Computed values

Crystal	System	Method	Remark	E_seg,min (from a substitutional site in bulk MoSi2, negative if bound) [eV]
Sn replacing Mo at the (112)[1-10] STGB in C11b MoSi2	A = 0.82 nm² per solute	DFT-r2SCAN	not checked against measurements	-2.23